Calculated properties

compound & case & method & remark & result \\
\hline
two-atom system of uncharged Pt and Pb in free space & lowest potential curve found, separated-atom asymptote set to zero & scalar-relativistic ωB97M-V & not checked against measurements & interatomic potential energy U(r) at r = 1 Å 387.5 eV; interatomic potential energy U(r) at r = 1.1 Å 248.4 eV \\
an isolated pair of neutral K and Re atoms & lowest electronic state found, relative to the separate atoms & scalar-relativistic PBE0 & not checked against measurements; lacks spin-orbit coupling, which matters here & interatomic potential energy U(r) at r = 1 Å 142.9 eV; interatomic potential energy U(r) at r = 1.1 Å 91.75 eV; interatomic potential energy U(r) at r = 1.2 Å 60.23 eV; interatomic potential energy U(r) at r = 1.3 Å 40.17 eV; interatomic potential energy U(r) at r = 1.4 Å 26.83 eV; interatomic potential energy U(r) at r = 1.5 Å 17.83 eV \\
two-atom system of uncharged Be and Hf in free space & lowest potential curve found, separated-atom asymptote set to zero & scalar-relativistic CCSD(T) & not checked against measurements & interatomic potential energy U(r) at r = 0.15 Å 8585.3 eV; interatomic potential energy U(r) at r = 0.2 Å 4735.5 eV; interatomic potential energy U(r) at r = 0.25 Å 2863.6 eV; interatomic potential energy U(r) at r = 0.3 Å 1861.6 eV; interatomic potential energy U(r) at r = 0.35 Å 1267.4 eV; interatomic potential energy U(r) at r = 0.4 Å 886.0 eV \\
an isolated pair of neutral Tc and Ag atoms & lowest electronic state found, relative to the separate atoms & scalar-relativistic LDA & not checked against measurements & interatomic potential energy U(r) at r = 1.4 Å 32.62 eV; interatomic potential energy U(r) at r = 1.5 Å 20.63 eV; interatomic potential energy U(r) at r = 1.6 Å 12.94 eV; interatomic potential energy U(r) at r = 1.8 Å 4.042 eV; interatomic potential energy U(r) at r = 2 Å 0.088 eV; interatomic potential energy U(r) at r = 2.2 Å -1.565 eV \\
two-atom system of uncharged Cr and Zn in free space & lowest potential curve found, separated-atom asymptote set to zero & scalar-relativistic PBE0 & not checked against measurements & interatomic potential energy U(r) at r = 0.25 Å 7773.8 eV; interatomic potential energy U(r) at r = 0.3 Å 5029.2 eV; interatomic potential energy U(r) at r = 0.35 Å 3438.5 eV; interatomic potential energy U(r) at r = 0.4 Å 2441.1 eV; interatomic potential energy U(r) at r = 0.45 Å 1687.5 eV; interatomic potential energy U(r) at r = 0.5 Å 1185.2 eV \\
two-atom system of uncharged Zr and Ba in free space & lowest potential curve found, separated-atom asymptote set to zero & scalar-relativistic MP2 & not checked against measurements & interatomic potential energy U(r) at r = 0.35 Å 8519.8 eV; interatomic potential energy U(r) at r = 0.4 Å 5855.7 eV; interatomic potential energy U(r) at r = 0.45 Å 4213.0 eV; interatomic potential energy U(r) at r = 0.5 Å 3132.8 eV; interatomic potential energy U(r) at r = 0.6 Å 1800.7 eV; interatomic potential energy U(r) at r = 0.7 Å 1050.5 eV \\
two-atom system of uncharged Kr and Ir in free space & lowest potential curve found, separated-atom asymptote set to zero & scalar-relativistic Hartree-Fock & not checked against measurements; lacks spin-orbit coupling, which matters here & interatomic potential energy U(r) at r = 1.1 Å 147.6 eV; interatomic potential energy U(r) at r = 1.2 Å 95.17 eV; interatomic potential energy U(r) at r = 1.3 Å 62.32 eV; interatomic potential energy U(r) at r = 1.4 Å 41.33 eV; interatomic potential energy U(r) at r = 1.5 Å 27.73 eV; interatomic potential energy U(r) at r = 1.6 Å 18.82 eV \\
two-atom system of uncharged H and Ag in free space & lowest potential curve found, separated-atom asymptote set to zero & scalar-relativistic PBE0 & not checked against measurements & interatomic potential energy U(r) at r = 0.25 Å 616.0 eV; interatomic potential energy U(r) at r = 0.3 Å 420.4 eV; interatomic potential energy U(r) at r = 0.35 Å 292.8 eV; interatomic potential energy U(r) at r = 0.4 Å 206.2 eV; interatomic potential energy U(r) at r = 0.45 Å 146.9 eV; interatomic potential energy U(r) at r = 0.5 Å 105.7 eV \\
two-atom system of uncharged F and Tl in free space & lowest potential curve found, separated-atom asymptote set to zero & scalar-relativistic r2SCAN & not checked against measurements; lacks spin-orbit coupling, which matters here & interatomic potential energy U(r) at r = 1.5 Å 2.712 eV; interatomic potential energy U(r) at r = 1.6 Å -0.814 eV; interatomic potential energy U(r) at r = 1.8 Å -4.190 eV \\
two-atom system of uncharged N and Sr in free space & lowest potential curve found, separated-atom asymptote set to zero & scalar-relativistic CCSD(T) & not checked against measurements & interatomic potential energy U(r) at r = 1.8 Å -0.327 eV; interatomic potential energy U(r) at r = 2 Å -0.688 eV \\
two-atom system of uncharged Mn and Sn in free space & lowest potential curve found, separated-atom asymptote set to zero & scalar-relativistic LDA & not checked against measurements & interatomic potential energy U(r) at r = 2.2 Å -2.279 eV; interatomic potential energy U(r) at r = 2.4 Å -2.643 eV \\
isolated neutral Ir–Ir diatomic system & lowest potential curve found, separated-atom asymptote set to zero & scalar-relativistic Hartree-Fock & not checked against measurements; lacks spin-orbit coupling, which matters here & interatomic potential energy U(r) at r = 1.1 Å 189.5 eV; interatomic potential energy U(r) at r = 1.2 Å 116.1 eV; interatomic potential energy U(r) at r = 1.3 Å 71.31 eV; interatomic potential energy U(r) at r = 1.4 Å 43.97 eV; interatomic potential energy U(r) at r = 1.5 Å 27.40 eV; interatomic potential energy U(r) at r = 1.6 Å 17.31 eV \\
two-atom system of uncharged Xe and Os in free space & lowest potential curve found, separated-atom asymptote set to zero & scalar-relativistic CCSD(T) & not checked against measurements; lacks spin-orbit coupling, which matters here & interatomic potential energy U(r) at r = 1.2 Å 143.0 eV; interatomic potential energy U(r) at r = 1.3 Å 94.41 eV; interatomic potential energy U(r) at r = 1.4 Å 62.17 eV; interatomic potential energy U(r) at r = 1.5 Å 41.18 eV; interatomic potential energy U(r) at r = 1.6 Å 27.42 eV; interatomic potential energy U(r) at r = 1.8 Å 12.14 eV \\
two-atom system of uncharged Ne and Sb in free space & lowest potential curve found, separated-atom asymptote set to zero & scalar-relativistic CCSD(T) & not checked against measurements & interatomic potential energy U(r) at r = 0.5 Å 1002.6 eV; interatomic potential energy U(r) at r = 0.6 Å 570.8 eV; interatomic potential energy U(r) at r = 0.7 Å 348.4 eV; interatomic potential energy U(r) at r = 0.8 Å 223.9 eV; interatomic potential energy U(r) at r = 0.9 Å 144.1 eV; interatomic potential energy U(r) at r = 1 Å 90.35 eV \\
an isolated pair of neutral N and Bi atoms & lowest electronic state found, relative to the separate atoms & scalar-relativistic r2SCAN & not checked against measurements; lacks spin-orbit coupling, which matters here & interatomic potential energy U(r) at r = 0.8 Å 193.5 eV; interatomic potential energy U(r) at r = 0.9 Å 121.7 eV; interatomic potential energy U(r) at r = 1 Å 77.52 eV; interatomic potential energy U(r) at r = 1.1 Å 48.58 eV; interatomic potential energy U(r) at r = 1.2 Å 29.03 eV; interatomic potential energy U(r) at r = 1.3 Å 16.28 eV \\
two-atom system of uncharged Cl and W in free space & lowest potential curve found, separated-atom asymptote set to zero & scalar-relativistic ωB97M-V & not checked against measurements; lacks spin-orbit coupling, which matters here & interatomic potential energy U(r) at r = 1.6 Å 5.569 eV; interatomic potential energy U(r) at r = 1.8 Å -0.788 eV; interatomic potential energy U(r) at r = 2 Å -3.334 eV \\